Computed values

HSE06 predicts that Ru₃Al₄ [R3̄m, no. 166] has a theoretical bandgap energy of 0.00 eV.
r2SCAN predicts that YInGaN₃ [Imm2, no. 44] (remark: doubtful) has a harmonic mean of the directional hole effective masses of 0.487 m_e.
SG4 gives ordered CdSnAs₀.₅Sb₁.₅ [C2, no. 5] an E_f of 0.03 eV atom⁻¹.
mBEEF gives C₄H₆N₂Se₃ [P2₁/c, no. 14] (remark: doubtful: it includes the strain energy of another functional's geometry) an E_f of 0.08 eV atom⁻¹.
r2SCAN predicts that Mn₈Ru₃Pd [P4/mmm, no. 123] (remark: doubtful: it relaxed to a cell whose proportions differ from the given one's by over 8%) has an E_f of 0.01 eV atom⁻¹.
r2SCAN gives zinc blende aluminum nitride ([110]–[001] shear strain: +4.5%) a theoretical bandgap energy of 3.70 eV. As measured, unstrained AlN (zincblende, F-43m) has a band gap of 5.4 eV (indirect).
PBEsol predicts that TiPt₂CoGe₂ [P6̄m2, no. 187] has a net magnetic moment μ of 0.14 μB/atom.
r2SCAN predicts that Pd₂NiSn [P4/mmm, no. 123] (remark: without LO-TO splitting) has a highest-frequency Γ mode without LO–TO splitting of 217 cm-1.